DFT results

When a Ge vacancy defect (Vac_{Ge}) in argutite (germanium oxide) (charge -2, spin 1, about Ci symmetry, nucleus: Ge with 6 O at 1.85 to 1.90 Å, 1.9 Å from the atom with the most spin, mean of 2 alike) is calculated with DFT-HSE06, the ⁷³Ge quadrupolar coupling constant is 14.1 MHz, the electric field gradient asymmetry parameter is 0.29, the net spin within the atom's Voronoi cell is -0.008 electrons, the s-orbital spin population in the atom's PAW sphere is -0.004 electrons, the Np↑ − Np↓ in the atom's PAW sphere is -0.008 electrons and the Nd↑ − Nd↓ in the atom's PAW sphere is -0.001 electrons.